Simulation summary

1. D03 AlFe3, (210) slab: r2SCAN work function Φ 4.31 eV
2. OsPa2 [#140], (332) slab: r2SCAN+rVV10 work function Φ 3.64 eV
3. CuNi2Zr2 [#71], (013) slab, spin-unpolarized: r2SCAN work function Φ 3.78 eV
4. MoWB [#69], (113) slab: r2SCAN work function Φ 4.74 eV
5. AlMgSi [#62], (112) slab: r2SCAN work function Φ 3.96 eV
6. Ga9Ni2K [#189], (10-10) slab, spin-unpolarized: r2SCAN work function Φ 3.50 eV
7. Zn4Y3Si4 [#71], (114) slab: r2SCAN work function Φ 4.11 eV
8. Sc3SbSe2 [#15], (10-1) slab: r2SCAN work function Φ 3.39 eV
9. Sc3Cu4Ge4 [Immm], (114) surface: r2SCAN work function Φ 4.27 eV
10. PrMn2Si2 [I4/mmm], (001) surface: r2SCAN work function Φ 2.41 eV
11. Magnéli phase V6O11, (001) slab: r2SCAN+rVV10 work function Φ 4.76 eV
12. orthorhombic LaTiO3 [Pnma], (121) surface: r2SCAN+rVV10 work function Φ 2.92 eV